First-principles data

With r2SCAN+rVV10, we obtain for S adsorbed on clean Cu(100), coverage 15.8 nm⁻² (surface unit cell of 1.01 nm²) (remark: a rebuilt layer, which a real surface needn't reach; from a provisional projection) an initial (pre-modification) average ICOHP of the surviving Cu–Cu back bonds of a lifted surface Cu that gains 3 S from the added atoms of -1.09 eV and an ICOHP_avg of the unbroken back bonds to Cu following modification (raised surface Cu bearing 3 added S) of -0.66 eV.